DFT results

* rhombohedral ordered Mg3P1.5As0.5 in R-3m: PBEsol ΔHf -0.47 eV per atom
* monoclinic Ti4Pt3RuSi8 in Pm: PBE volume per atom 15.7 A^3/atom
* rhombohedral ordered Mg0.5Zn1.5CuO3 in R3: PBE calculated band gap Eg 0.00 eV
* orthorhombic Mn2CoNi in Pmmm, +2.25% biaxial strain in (100), no Poisson relaxation: PBEsol calculated band gap Eg 0.00 eV
* GaNbO4 in I-4m2: MACE-MPA-0 (machine-learned potential) ΔHf -2.38 eV per atom
* B2 HfCo in Pm-3m: r2SCAN polycrystalline Poisson's ratio ν (Hill average) 0.266, longitudinal wave velocity of the polycrystalline aggregate 4.630 km/s, polycrystalline transverse sound velocity 2.615 km/s, Debye temperature ΘD from the average sound velocity 345.0 K
* tetragonal Au2CuIn in P4/mmm, +1% (001) biaxial strain: PBE density of states within about 0.2 eV of the Fermi energy 0.297 states/eV per atom, avg. Fermi velocity vF 11.38 10⁵ m/s, strain energy 0.418 meV/atom, avg. in-plane stress (+ = tension) 0.310 GPa
* rhombohedral Cs2HfCl3I3 in R3m: PW91 (remark: doubtful) electron band mass 2.08 mₑ
* tetragonal SnWO5 in I4mm: PBEsol volume per atom 18.5 A^3/atom
* rhombohedral ordered Sn0.5Si0.5C in R3m: PBE+D3 lowest ω_opt(Γ) (< 0 if imaginary) 124.6 cm⁻¹
* rhombohedral Cu4PtNi2Al in R-3m, under an applied pressure of 3 GPa: PBEsol lattice parameter a 4.040 angstrom, unit cell dimension c 19.86 angstrom, crystallographic density Dx 10.54 g/cm3, average distance from each atom to its closest neighbor 2.444 angstrom, distance from platinum to the closest atom in its first coordination shell 2.497 angstrom, distance from Pt to its farthest first-shell neighbor 2.521 angstrom
* I-AuBr in I41/amd, +3% biaxial strain in the (001) plane: MACE-MPA-0+D3(BJ) (machine-learned potential) strain energy 3.422 meV/atom, avg. in-plane stress (+ = tension) 0.633 GPa
* tetragonal BaNi2AsSb in I4mm: MACE-MPA-0 (machine-learned potential) ΔHf -0.57 eV per atom
* monoclinic Ga4SnO8 in C2/m: PBE volume per atom 12.1 A^3/atom
* cubic LiIn3 in Pm-3m: PBEsol volume per atom 22.2 A^3/atom
* SnZnPF in P4/mmm: r2SCAN density of states within about 0.2 eV of the Fermi energy 0.361 states/eV per atom, Voigt–Reuss–Hill shear modulus 22.13 GPa, Young's modulus E in the Hill approximation 58.31 GPa, C11 57.59 GPa, C12 33.15 GPa, C13 40.85 GPa